Calculated properties

compound	space group	theory	ΔEf [eV/atom]
Ca2Pd2Sn3Pb	Cm	r2SCAN	-0.65
Y4Ag2ZnGa	R-3m	r2SCAN	-0.45
NaZnBi	P4/nmm	r2SCAN	-0.28
V4Rh4As3P	Pm	r2SCAN	-0.64
Al5P2BiSb2	R3m	PBEsol	-0.16
HfZr2NbSe8	I4/mmm	MACE-MPA-0 (machine-learned potential)	-0.88
CoAsS	Pmn2_1	PBEsol	-0.56
BaLa2SnO6	R-3	WC	-2.89